Crystal & Space group & Case & Theory & Remark & k$_{L}$ (T = 300 K, boundary scattering length 20 nm) [W/m-K] & k$_{L}$ (T = 300 K, boundary scattering length 100 nm) [W/m-K] & k$_{L}$ (T = 300 K, boundary scattering length 1000 nm) [W/m-K] \\
\hline
3C-SiC & F-43m, cubic & Ni$_\text{Si}$, defects of charge +2 at 1 × 10²⁰ cm⁻³, no scattering by free electrons or holes & r2SCAN + T-matrix and Boltzmann transport & this method missed its lab check on dopants that give free carriers; the defect's scattering is probably a little low; may not be converged in the phonon mesh & 29.0 & 62.6 & 113 \\